L21 TiMn$_{2}$Al
functional: SevenNet-0 (machine-learned potential)
average volume per atom: 13.2 Å^3/atom

Ca$_{2}$CdHgGe$_{2}$ in P$\bar{4}$m2, #115
functional: SG4
electronic DOS in a window of about ±0.4 eV centered on the Fermi energy: 0.303 states/eV per atom
formation energy referenced to the P4/nmm phases of CaHgGe and CaCdGe: -5.210 meV/atom

Mg4RhPd2Ag in R-3m, neutral Rh vacancy, 32-atom cell
functional: revTPSS
electronic DOS in a window of about ±0.4 eV centered on the Fermi energy: 0.400 states/eV per atom

BaMg$_{2}$Au, film, in (001) orientation,, film thickness ~13 Å, plane indexed on the ordered lattice, Li replacing the outermost Mg atoms
functional: HSE06 hybrid DFT
theoretical E$_{gap}$: 0.00 eV

SnGe$_{2}$Si$_{2}$C in Cm, #8
functional: r2SCAN meta-GGA
theoretical E$_{gap}$: 0.00 eV

TiTaRu6 in P4/mmm
functional: SG4
electronic DOS in a window of about ±0.4 eV centered on the Fermi energy: 1.171 states/eV per atom

InGaF$_{6}$ in P$\bar{3}$1c, #163, neutral O$_\text{i}$ defect, supercell size: 48 atoms, reference: pure elements
functional: optB88-vdW
remark: doubtful: it includes the strain energy of another functional's geometry
E$_{f}$: 2.59 eV

HgZn$_{2}$SSe$_{2}$ in P3m1, #156
functional: r2SCAN meta-GGA
lattice parameter along the a axis: 4.036 Å
cell length c: 10.07 Å